Simulation summary

DFT (PBEsol) run on Nb2Ir2In (P4/mbm) finished: electronic DOS in a window of about ±0.2 eV centered on the Fermi energy = 0.562 states/eV per atom
SG4 run on EuGe2-type BaSi2 finished: electronic DOS in a window of about ±0.2 eV centered on the Fermi energy = 0.400 states/eV per atom, average Fermi velocity = 5.864 10⁵ m/s